Simulation summary

bilayer of a-HfO₂ on top of a-Al₂O₃, O atom (bonded to 4 Hf at 2.11 to 2.53 Å; 4.5 Å from the defect's centre; 3.4 Å into the amorphous HfO2 from the other interface) at an O vacancy (charge +2; 4.1 Å into the amorphous HfO2 from the interface) in a stack by HSE06 ΔSCF (remark: atoms' shifts narrowly missed their lab check; one small model of the interface) → O 1s core-electron binding energy shift (ΔCEBE), zeroed at the interior average of the amorphous HfO₂ film without the defect 0.02 eV
indium zinc oxide (amorphous, 1 In per 3 Zn), random atom, pristine by r2SCAN ΔSCF (remark: not checked against measurements; a learned potential made the glass) → mean O 1s core-level binding-energy shift over 56 sites (relative to the O mean in the defect-free film) 0.06 eV, lowest O 1s core-level shift among 56 sites, relative to the mean O 1s binding energy of the defect-free film -0.66 eV, O 1s core-level binding energy shift relative to the O average in the defect-free film (maximum over 56 sites) 0.59 eV, intersite spread in the chemical shift of the O 1s photoelectron binding energy (1σ, 56 sites) 0.29 eV, ΔE_B(O 1s) averaged over the 13 sites with a first coordination shell of 2 In and 2 Zn, measured from the mean O value in the film without defects 0.07 eV, ΔE_B(O 1s) averaged over the 4 sites with a first coordination shell of 3 In and 1 Zn, measured from the mean O value in the film without defects 0.10 eV
H/Si(100)-(2×1) (1 ML, one H per dimer atom), O atom (bonded to Mo, and to Si of the surface) of intact adsorbed MoOCl4, surface concentration Γ = 0.85 nm⁻² by HSE06 ΔSCF on r2SCAN+rVV10 geometries (remark: not checked against measurements; partly dissociated, with a bond stretched by over 18%; at best metastable, as a reacted form is lower; a bond of the surface opens) → ΔBE(O 1s) vs. O bonded to Mo in MoOCl₄(g) -3.61 eV
amorphous InGaZnO_x (In/Ga/Zn molar ratio 1/4/1), O atom (neighbours Ga at 1.80 Å (which has 4 O), Ga at 2.03 Å (3 O), In at 2.11 Å (5 O); 3.17 Å from the defect) at an O vacancy (charge 0; the missing O was bonded to 1 In and 3 Ga; nearest metals Ga at 1.5 Å, Ga at 2.0 Å, Ga at 2.4 Å, In at 2.5 Å and Ga at 3.2 Å) by LAK ΔSCF on r2SCAN geometries (remark: not checked against measurements; a learned potential made the glass) → XPS chemical shift ΔE_b of the O 1s level relative to its mean in the defect-free film -0.25 eV